At the r2SCAN level, Sr2PtGa10 [I4/mmm] shows a principal component of the electric field gradient at the platinum site of 4.04 ×10²¹ V/m² and a (V<sub>xx</sub> − V<sub>yy</sub>)/V<sub>zz</sub> at the Pt site of 0.00. According to r2SCAN, TiPt2Zn [I4/mmm] has a principal component of the electric field gradient at the zinc site of 0.08 ×10²¹ V/m², a magnitude of the Zn quadrupole coupling constant of 0.242 MHz and a maximum zinc nuclear quadrupole resonance (NQR) frequency of 0.073 MHz. At the r2SCAN level, IrRuNb<sub>14</sub> [Cmmm] shows a principal component of the electric field gradient at the iridium site of 20.0 ×10²¹ V/m² and a (V<sub>xx</sub> − V<sub>yy</sub>)/V<sub>zz</sub> at the Ir site of 0.38. According to r2SCAN, Al<sub>4</sub>IrYSi<sub>2</sub> [P4/mmm] has a principal component of the electric field gradient at the iridium site of 12.5 ×10²¹ V/m², a (V<sub>xx</sub> − V<sub>yy</sub>)/V<sub>zz</sub> at the Ir site of 0.00, a magnitude of the Ir quadrupole coupling constant of 246 MHz and a maximum iridium nuclear quadrupole resonance (NQR) frequency of 123 MHz. At the r2SCAN level, PtNi<sub>9</sub>Ge<sub>2</sub> [P4/mmm] shows a principal component of the electric field gradient at the platinum site of 1.42 ×10²¹ V/m² and a (V<sub>xx</sub> − V<sub>yy</sub>)/V<sub>zz</sub> at the Pt site of 0.00. According to r2SCAN, Zn<sub>5</sub>Au<sub>2</sub>Sr [Immm] has a principal component of the electric field gradient at the gold site of -13.3 ×10²¹ V/m² and a (V<sub>xx</sub> − V<sub>yy</sub>)/V<sub>zz</sub> at the Au site of 0.54. At the r2SCAN level, GaPt<sub>2</sub>Mg<sub>3</sub>Y<sub>3</sub> [P-62m] shows a principal component of the electric field gradient at the platinum site of 18.4 ×10²¹ V/m² and a (V<sub>xx</sub> − V<sub>yy</sub>)/V<sub>zz</sub> at the Pt site of 0.00. At the r2SCAN level, OsScBaO<sub>6</sub> [P312] shows a principal component of the electric field gradient at the osmium site of -31.4 ×10²¹ V/m², a (V<sub>xx</sub> − V<sub>yy</sub>)/V<sub>zz</sub> at the Os site of 0.00, a magnitude of the Os quadrupole coupling constant of 652 MHz and a maximum osmium nuclear quadrupole resonance (NQR) frequency of 326 MHz.